First-principles data

Within r2SCAN, the (101) surface plane of tetragonal GeO2 (t_film = 9.7 Å) is found to have a surface energy of 1.8 J/m2.
The (010) surface plane of Ni-Cu compound NiCu2 [Immm, no. 71] (t_film = 9.0 Å) was studied in PBEsol (remark: doubtful: it includes the strain energy of another functional's geometry), where its surface energy equals 2.4 J/m2.